{"compound": "a-InGaZnO4 obtained at a quenching rate of 3 K ps⁻¹", "system": "Zn atom (bonded to 4 O; to 5 O without the defect; 3.70 Å from the defect) at an O vacancy holding two H (charge 0; as two H on metals; the missing O was bonded to 2 In and 2 Zn; nearest metals In at 2.0 Å, Zn at 2.0 Å, Zn at 2.2 Å, In at 2.7 Å and Ga at 3.3 Å)", "method": "HSE06 on r2SCAN geometries", "remark": "such values missed their lab check; a learned potential made the glass", "⁶⁷Zn quadrupole coupling constant (C_Q) [MHz]": 30.1}
{"compound": "amorphous In-Ga-Zn-O (In:Ga:Zn = 1:2:1)", "system": "Zn atom (bonded to 4 O at 1.89 to 2.44 Å), defect-free, quenched sample 6", "method": "HSE06 on r2SCAN geometries", "remark": "such values missed their lab check; a learned potential made the glass", "⁶⁷Zn quadrupole coupling constant (C_Q) [MHz]": 40.8}
{"compound": "amorphous ternary oxide containing gallium and zinc in a mole ratio of 2 to 1", "system": "Zn atom (with a share of the trapped electrons; neighbours O at 2.01, 2.01 and 2.23 Å; nearest metal Ga at 2.49 Å; 1.6 Å from the defect) at an O vacancy (charge 0; the missing O was bonded to 2 Ga and 1 Zn; nearest metals Zn at 1.6 Å, Ga at 1.7 Å, Ga at 2.4 Å, Ga at 3.1 Å and Ga at 3.2 Å)", "method": "LAK on r2SCAN geometries", "remark": "such values missed their lab check; a learned potential made the glass", "⁶⁷Zn quadrupole coupling constant (C_Q) [MHz]": 25.3, "EFG tensor asymmetry": 0.25}
{"compound": "amorphous In-Zn oxide (In:Zn = 1:5)", "system": "Zn atom (bonded to 5 O; to 4 O without the defect; 2.71 Å from the defect) at interstitial H (charge -1; as a hydroxyl; nearest metals Zn at 2.4 Å, Zn at 2.5 Å, Zn at 2.7 Å, Zn at 2.8 Å and In at 2.8 Å)", "method": "LAK on r2SCAN geometries", "remark": "such values missed their lab check; a learned potential made the glass; it may ionize in a larger cell; metals trap two of the electrons, and in HSE06 such forms are almost never as stable as charge +1; includes a lasting rearrangement of the glass", "⁶⁷Zn quadrupole coupling constant (C_Q) [MHz]": 11.7}
{"compound": "amorphous ternary oxide containing indium and zinc in a mole ratio of 1 to 2", "system": "Zn atom (bonded to 3 O; to 4 O without the defect; 3.00 Å from the defect) at an O vacancy (charge +2; the missing O was bonded to 2 In and 2 Zn; nearest metals Zn at 2.3 Å, Zn at 2.3 Å, In at 2.7 Å, In at 3.0 Å and Zn at 3.0 Å)", "method": "r²SCAN", "remark": "such values missed their lab check; a learned potential made the glass", "⁶⁷Zn quadrupole coupling constant (C_Q) [MHz]": 50.8, "EFG tensor asymmetry": 0.45}
{"compound": "amorphous Ga-Zn oxide (Ga:Zn = 1:1)", "system": "Zn atom (bonded to 4 O; 3.62 Å from the defect) at an O vacancy holding one H (charge +1; as H on metal; the missing O was bonded to 2 Ga and 1 Zn; nearest metals Zn at 1.9 Å, Ga at 2.0 Å, Ga at 3.1 Å, Zn at 3.3 Å and Zn at 3.5 Å)", "method": "r²SCAN", "remark": "such values missed their lab check; a learned potential made the glass", "⁶⁷Zn quadrupole coupling constant (C_Q) [MHz]": -14.5, "EFG tensor asymmetry": 0.89}
{"compound": "amorphous ternary oxide containing gallium and zinc in a mole ratio of 1 to 5", "system": "Zn atom (with a share of the trapped electrons; neighbours O at 1.79, 1.83 and 2.50 Å; nearest metal Zn at 2.81 Å; 2.21 Å from the defect) at an O vacancy (charge 0; the missing O was bonded to 1 Ga and 2 Zn; nearest metals Ga at 1.5 Å, Zn at 1.5 Å, Zn at 2.2 Å, Zn at 3.2 Å and Zn at 3.6 Å)", "method": "HSE06 on r2SCAN geometries", "remark": "such values missed their lab check; a learned potential made the glass", "⁶⁷Zn quadrupole coupling constant (C_Q) [MHz]": -60.8, "EFG tensor asymmetry": 0.02}
{"compound": "amorphous In-Ga-Zn-O (In:Ga:Zn = 1:3:6)", "system": "Zn atom (bonded to 4 O; 2.98 Å from the defect) at an O vacancy (charge 0; the missing O was bonded to 1 Ga and 3 Zn; nearest metals Ga at 1.6 Å, Zn at 1.7 Å, Zn at 1.8 Å, Zn at 2.7 Å and Zn at 3.0 Å)", "method": "HSE06 on r2SCAN geometries", "remark": "such values missed their lab check; a learned potential made the glass", "⁶⁷Zn quadrupole coupling constant (C_Q) [MHz]": -17.4}
{"compound": "amorphous ternary oxide containing gallium and zinc in a mole ratio of 1 to 2", "system": "Zn atom (bonded to 5 O; 3.16 Å from the defect) at an O vacancy holding one H (charge -1; as H on metal; the missing O was bonded to 1 Ga and 3 Zn; nearest metals Zn at 1.3 Å, Ga at 1.7 Å, Zn at 2.0 Å, Zn at 2.1 Å and Zn at 3.2 Å)", "method": "LAK on r2SCAN geometries", "remark": "such values missed their lab check; a learned potential made the glass; it may ionize in a larger cell; metals trap two of the electrons, and in HSE06 such forms are almost never as stable as charge +1", "⁶⁷Zn quadrupole coupling constant (C_Q) [MHz]": -22.8}
{"compound": "amorphous ternary oxide containing indium and zinc in a mole ratio of 2 to 1", "system": "Zn atom (bonded to 5 O at 2.03 to 2.25 Å) (the higher in coupling of 2 such), defect-free, quenched sample 5", "method": "r²SCAN", "remark": "such values missed their lab check; a learned potential made the glass", "⁶⁷Zn quadrupole coupling constant (C_Q) [MHz]": 20.3, "EFG tensor asymmetry": 0.58}
{"compound": "amorphous In-Ga-Zn-O (In:Ga:Zn = 1:3:2)", "system": "Zn atom (bonded to 4 O at 1.90 to 2.10 Å), defect-free, quenched sample 6", "method": "r²SCAN", "remark": "such values missed their lab check; a learned potential made the glass", "⁶⁷Zn quadrupole coupling constant (C_Q) [MHz]": 24.7, "EFG tensor asymmetry": 0.44}
{"compound": "amorphous In-Ga-Zn-O (In:Ga:Zn = 2:1:3)", "system": "Zn atom (bonded to 4 O; to 5 O without the defect; 2.36 Å from the defect) at an O vacancy (charge +2; the missing O was bonded to 3 In and 1 Zn; nearest metals In at 2.2 Å, Zn at 2.4 Å, In at 2.4 Å, In at 2.5 Å and Zn at 2.8 Å)", "method": "r²SCAN", "remark": "such values missed their lab check; a learned potential made the glass", "⁶⁷Zn quadrupole coupling constant (C_Q) [MHz]": -19.5, "EFG tensor asymmetry": 0.38}
{"compound": "amorphous In-Ga-Zn-O (In:Ga:Zn = 4:2:3)", "system": "Zn atom (bonded to 4 O; 3.39 Å from the defect) at an O vacancy with one H 2.7 Å away (charge -1; as H on metal; the missing O was bonded to 1 In, 1 Ga and 1 Zn; the metals nearest to the vacant site are Zn at 1.8 Å, In at 1.8 Å, In at 2.8 Å, In at 2.9 Å and Ga at 3.1 Å)", "method": "r²SCAN", "remark": "such values missed their lab check; a learned potential made the glass; metals trap two of the electrons, and in HSE06 such forms are almost never as stable as charge +1", "⁶⁷Zn quadrupole coupling constant (C_Q) [MHz]": 18.1, "EFG tensor asymmetry": 0.79}
{"compound": "amorphous In-Ga-Zn-O (In:Ga:Zn = 10:1:1)", "system": "Zn atom (bonded to 4 O; 3.71 Å from the defect) at an O vacancy (charge 0; the missing O was bonded to 4 In; nearest metals In at 1.7 Å, In at 2.0 Å, In at 2.5 Å, In at 2.9 Å and Zn at 3.7 Å)", "method": "r²SCAN", "remark": "such values missed their lab check; a learned potential made the glass; the sign means little, as η is near 1", "⁶⁷Zn quadrupole coupling constant (C_Q) [MHz]": -16.3, "EFG tensor asymmetry": 0.98}
{"compound": "amorphous ternary oxide containing indium and zinc in a mole ratio of 1 to 3", "system": "Zn atom (bonded to 4 O; 3.61 Å from the defect) at an O vacancy (charge +2; the missing O was bonded to 1 In and 3 Zn; nearest metals Zn at 2.1 Å, Zn at 2.1 Å, In at 2.5 Å, Zn at 2.8 Å and In at 3.3 Å)", "method": "LAK on r2SCAN geometries", "remark": "such values missed their lab check; a learned potential made the glass", "⁶⁷Zn quadrupole coupling constant (C_Q) [MHz]": 26.5}
{"compound": "amorphous In-Ga-Zn-O (In:Ga:Zn = 1:1:4)", "system": "Zn atom (bonded to 4 O; 3.99 Å from the defect) at an O vacancy (charge 0; the missing O was bonded to 3 Zn; nearest metals Zn at 1.6 Å, Zn at 1.7 Å, Zn at 2.1 Å, Zn at 3.0 Å and Zn at 3.0 Å)", "method": "HSE06 on r2SCAN geometries", "remark": "such values missed their lab check; a learned potential made the glass", "⁶⁷Zn quadrupole coupling constant (C_Q) [MHz]": -19.9}